Simulation summary

BiPb2RbCl8 (space group #10) by r2SCAN+rVV10 -> mean Bader charge (Rb) 0.86 e, mean Bader charge (Pb) 1.36 e, mean Bader charge (Bi) 1.78 e, mean Bader charge (Cl) -0.67 e
Cu2WO4 (space group P-1) by r2SCAN with spin–orbit coupling -> valence spin splitting 0.00 meV, valence spin splitting coefficient α 0.00 eV Å, conduction spin splitting 0.00 meV, conduction spin splitting coefficient α 0.00 eV Å
HfInCuSe3 (space group #63) by r2SCAN meta-GGA -> distance to the next valence band 0.00 eV
YBi2MnO6 (space group P1) by r2SCAN+U -> mean Bader basin volume (Y) 12.4 Å³, mean Bader basin volume (Bi) 20.0 Å³, mean Bader basin volume (Mn) 8.7 Å³, mean Bader basin volume (O) 14.0 Å³